Simulation summary

crystal; space group; case; theory; remark; result
bare Ir(111); -; Se atom (bonded to 2 H, and to Ir of the surface) of intact adsorbed H2Se, coverage 0.98 per nm²; PBEsol ΔSCF on r²SCAN+rVV10 geometries; "not checked against measurements; at best metastable, as a reacted form is lower"; XPS chemical shift of Se 3d5/2 vs. Se bonded to 2 H in H2Se(g) (adsorbate-free surface work function added) -0.72 eV
gas-phase formation of Pt(CH3)Cl(CO)2 and In(CH3)2Cl from PtCl2(CO)2 and In(CH3)3 via ligand exchange; -; -; transition-state theory with Eckart tunneling on ωB97M-V//ωB97X-D3(BJ); not checked against measurements; "log10 k at 100 °C (high-pressure limit, k in cm³ molecule⁻¹ s⁻¹) -19.6; log10 k at 200 °C (high-pressure limit, k in cm³ molecule⁻¹ s⁻¹) -18.8; log10 k at 300 °C (high-pressure limit, k in cm³ molecule⁻¹ s⁻¹) -18.3; log10 k at 400 °C (high-pressure limit, k in cm³ molecule⁻¹ s⁻¹) -17.9"
bare wurtzite ZnO(10-10); -; reaction ZrCl4 → ZrCl3* + Cl* (dissociative adsorption), computational cell spanning 1.34 nm^2; transition-state theory on RPBE//r²SCAN+rVV10; r2SCAN+rVV10 missed its lab check on barriers; "log10 k for the surface reaction of the adsorbed reactant (k in s⁻¹, 100 °C) 9.3; log10 k for the surface reaction of the adsorbed reactant (k in s⁻¹, 200 °C) 10.1; log10 k for the surface reaction of the adsorbed reactant (k in s⁻¹, 300 °C) 10.6; log10 k for the surface reaction of the adsorbed reactant (k in s⁻¹, 400 °C) 10.9"
magnesia; -; substitutional Li impurity at the Mg site, total magnetization (μB): 1 for q = 0, 0 for q = -1; HISS; "from an extrapolated curve; such barriers missed their lab check, and real ones can be far lower"; "classical h⁺ capture barrier (CCD curve crossing, q_initial = -1) 0.04 eV; activation barrier for capture of a hole at charge -1, Marcus model 0.06 eV"
third transition state in the aqueous oxidation of the Si-Si bond of SiH2(NH2)-SiH3 (a cluster model of silicon-rich nitride) by H2O2; -; "3 further explicit waters, etchant at 1 mol/L, multistep oxidation; at this point: 2 Si-O bonds form, Si-Si breaks and O-O breaks"; ωB97M-V/SMD//B3LYP-D4; probably too high, as this functional overestimates saddles with a long O-O bond; "Wiberg bond index of the Si–Si bond to the leaving group 0.64; net atomic charge of the silicon centre from intrinsic atomic orbitals 0.95 e; leaving Si atom charge (IAO) 0.41 e; Si-O Wiberg bond order (forming bond) 0.09"
bare Al(111) substrate; -; ordered monolayer of the phosphonic acid C6H7O3P (R-PO(OH)2 → RPO3* + H2, R = phenyl), 4.15 molecules/nm², 2 per cell; optB88-vdW on rev-vdW-DF2 geometries; "not checked against measurements; a thicker slab binds a little more weakly"; reaction energy per molecule relative to the uncoated surface and gas-phase molecules (negative = favorable) -3.87 eV
ordered Ga0.25Al0.75P; P-43m, no. 215; Ru interstitial, ordered compound, μi set to the pure elements; r²SCAN with HSE06 band edges; "a lower state may be missing; not checked against measurements"; "E_form (EF at midgap) 2.33 eV; energetically most favorable charge state, Fermi level halfway between VBM and CBM 1 e"
amorphous mixed oxide of indium, gallium and zinc in the atomic proportions 1:1:4; -; "O atom (bonded to 2 In and 2 Zn; 2.98 Å from the defect) at an O vacancy holding two H (charge +2; as one H on metal and a hydroxyl; the missing O was bonded to 2 In and 2 Zn; nearest metals In at 1.9 Å, Zn at 2.1 Å, Zn at 2.2 Å, Ga at 3.1 Å and In at 3.2 Å)"; DFT-r2SCAN; "not checked against measurements; a learned potential made the glass; without the cell's charged background, about 0.2 eV higher per unit of positive charge; with the core hole its sign may differ"; "initial-state O 1s core-level binding energy shift relative to the O average in the defect-free film -0.34 eV; initial-state chemical shift of the O 1s XPS binding energy from the same atom's defect-free value 0.00 eV"
a-HfO2 (6.7 OH/nm²); -; "surface Hf atom (bonded to 6 O, and to O of the adsorbate; 3.0 Å below the adsorbate-free surface's top heavy atom) beside intact adsorbed SiMe3(OH), adsorbed at an areal density of 0.84/nm²"; r²SCAN ΔSCF on r²SCAN+rVV10 geometries; "its lab check passed, but had no case like this; one small patch, and a learned potential made the glass; its calibration, in a metal, may not carry over; less sure for a transition metal in a compound"; Hf 4f7/2 BE (vs. E_vac of the adsorbate-free surface, one-point calibration to experiment) 20.97 eV
silanol-terminated SiO2 (α-cristobalite, (101) face) with 4.9 single ≡Si–OH sites per nm²; -; "C atom (in C8H17N2Ni; bonded to H, N and 2 C; C-N 1.47 Å, C-C 1.52 to 1.53 Å) of the adsorbed product of the step O-H* + Ni(iPr-amd)2 → O-Ni(iPr-amd)* + HiPr-amd (iPr-amd = N,N'-diisopropylacetamidinato), adsorbed at an areal density of 0.61/nm²"; r²SCAN ΔSCF on r²SCAN+rVV10 geometries; "its lab check passed, but had no case like this; the product may have lower forms"; C 1s BE (vs. E_vac of the adsorbate-free surface, one-point calibration to experiment) 291.35 eV
amorphous In-Ga-Zn oxide (In:Ga:Zn = 10:1:1); -; O atom (bonded to 2 In and 1 Ga at 1.86 to 2.10 Å), defect-free, quenched sample 7; HSE06 on r²SCAN geometries; "such values missed their lab check; a learned potential made the glass"; ¹⁷O quadrupole coupling C_Q (eQV_zz/h) 5.70 MHz
β-Ga2O3; C2/m; Be on Ga's site next to Fe on Ga's site, charge -1, spin 5/2, on the Ga site with 4 O at a mean 1.84 Å and the Ga site with 6 O at a mean 2.00 Å, about C1 symmetry, nucleus: O with 2 Ga at 1.84 to 1.94 Å and 1 Fe at 1.94 Å, 1.94 Å from the atom with the most spin; DFT-HSE06; -; "¹⁷O A_iso -12.7 MHz; ¹⁷O dipolar hyperfine coupling T (A∥ = a_iso + 2T) -2.55 MHz; ¹⁷O quadrupole coupling constant 4.15 MHz; EFG asymmetry parameter η 0.76; N↑ − N↓ in the atom's Voronoi cell 0.141 electrons; atomic s spin population ρs (PAW sphere) 0.008 electrons"
GaN(0001) at an F coverage of 3/4 relative to the outermost Ga atoms; -; recoil ejection of N from the surface, T = 0 K, cell area A = 1.05 nm², outward recoil ⊥ surface, N bound to 4 substrate Ga atoms, height −2.34 Å relative to the topmost atom; HSE06 on r²SCAN geometries; not checked against measurements; energy required to fully detach neutral N without re-optimisation of any atomic positions 8.79 eV
amorphous mixed oxide of indium, gallium and zinc in the atomic proportions 3:1:1; -; "O atom (of a hydroxyl; neighbours In at 2.18 Å (which has 6 O), In at 2.23 Å (5 O), In at 2.32 Å (5 O); H at 0.998 Å; 1.0 Å from the defect) at interstitial H (charge +1; as a hydroxyl; nearest metals In at 2.6 Å, Ga at 2.7 Å, In at 2.7 Å, In at 2.9 Å and In at 3.0 Å)"; r²SCAN with half a core hole; "such values missed their lab check; a learned potential made the glass"; "O K-edge NEXAFS onset shift referenced to the same atom without the defect 1.99 eV; defect-induced shift of the same atom's O K-edge absorption centroid 1.41 eV"
an O vacancy in amorphous In-W oxide (In:W = 14:1); -; Fermi level at the conduction band minimum, against ½O2; DFT-HSE06; "a learned potential made the glass; not checked against measurements; single trapped electrons weren't searched, and may be lower in hybrids; some of its traps are shallow in r2SCAN, and may ionise in a larger cell; at some sites another trap is over 1 eV lower"; formation energy spread (1σ) over sites at charge 0 0.82 eV
clean hexagonal La2O3(0001); -; band of the antisymmetric La-O stretch of O bonded to three La and Si (2 modes per cell) at the reacting site after the step SiMe3(NMe2) → SiMe3* + NMe2*, slab model with a cell area of 1.2 nm²; r²SCAN+rVV10; "the product may have lower forms; less sure, as it couples to atoms that were held"; band composition (share of the assigned motion) 61 %
alpha-aluminium oxide; R-3c, no. 167; pair made of the O self-interstitial and a substitutional Hf impurity at the Al site, charge +1, atom: O with 1 O at 1.43 Å and 3 Al at 1.87 to 1.99 Å, bonded to the defect's own O; r²SCAN ΔSCF; such values missed their lab check; "O 1s binding energy shift with respect to the pristine bulk 2.81 eV; initial-state O 1s binding-energy shift with respect to the pristine crystal 3.12 eV; final-state term of the O 1s CLS (referenced to the defect-free bulk) -0.31 eV"
zinc blende GaN with P on 2.08% of the anion sites; -; unstrained Ga48PN47 supercell; DFT-r2SCAN; not checked against measurements; relative energy (wurtzite phase = 0) 11.4 meV per formula unit
p(2×2) asymmetric-dimer reconstruction of clean Ge(100); -; "Cl atom (in AlCl2; bonded to Al; one of 2 alike) of the adsorbed product of the step AlCl3 → AlCl2* + Cl*, adsorbed at an areal density of 0.78/nm²"; r²SCAN+rVV10; the product may have lower forms; "length of the Cl–Al bond 2.10 Å; vertical offset Δz from the highest non-H atom of the pre-adsorption surface 3.3 Å"
anatase TiO2 (I41/amd) containing 1.8×10²¹ cm⁻³ substitutional Ge on Ti sites (6.25% site fraction); -; periodic neutral impurities, r2SCAN lattice of the undoped host, spin-orbit coupling neglected; DFT-r2SCAN; "not checked against measurements; other states lie between the host-like edges"; calculated bandgap from the top of the filled bands to the bottom of the empty bands in the doped cell, on the sampled k-mesh 2.549 eV
InGaZnO4 in a low-density amorphous state at 5.24 g/cm³; -; "O atom (of a hydroxyl; neighbours Zn at 2.03 Å (which has 4 O), Zn at 2.08 Å (4 O), Zn at 2.10 Å (4 O); H at 0.966 Å; 0.97 Å from the defect) at interstitial H (charge +1; as a hydroxyl; nearest metals Zn at 2.7 Å, Zn at 2.7 Å, Zn at 2.7 Å, Zn at 3.5 Å and In at 3.8 Å), convolved with a 1 eV broadening function, energies calibrated on the observed peak of ZnO"; r²SCAN with half a core hole; "not checked against measurements; a learned potential made the glass"; "absolute height of the 1st of 2 peaks in the oxygen K-edge absorption spectrum 1.72 Mb; O K-edge XANES peak height (absolute cross section, 2nd of 2 peaks) 0.65 Mb"
the gas-phase dissociative electron attachment e⁻ + Ge(allyl)Cl3 → Ge(allyl)Cl2 + Cl⁻; -; -; CCSD(T)//ωB97X-D3(BJ); not checked against measurements; thermodynamic threshold energy at 0 K 0.48 eV
amorphous mixed oxide of indium, gallium and zinc in the atomic proportions 4:2:3; -; "Zn atom (bonded to 4 O; 3.62 Å from the defect) at an O vacancy holding one H (charge -1; as H on metal; the missing O was bonded to 2 In and 1 Ga; nearest metals In at 1.8 Å, In at 1.8 Å, Ga at 2.1 Å, In at 3.1 Å and Ga at 3.2 Å)"; DFT-r2SCAN; "such values missed their lab check; a learned potential made the glass; it may ionize in a larger cell; metals trap two of the electrons, and in HSE06 such forms are almost never as stable as charge +1"; "C_Q (e²qQ/h) of ⁶⁷Zn -18.0 MHz; EFG asymmetry parameter η 0.59"
reaction AlCpCl2* → AlCpCl* + Cl* on Al-terminated NiAl(100); -; -; harmonic transition-state theory on rev-vdW-DF2; this method missed its lab check on barriers; log10 of the reaction probability per incident gas molecule at 300 °C 0.0